PET-MAD-S 1.6 (machine-learned potential) run on cubic YB₆ (No. 221), point defect Hf_{Y}, 1 of 8 replaced finished: ΔE_sub = 4.07 eV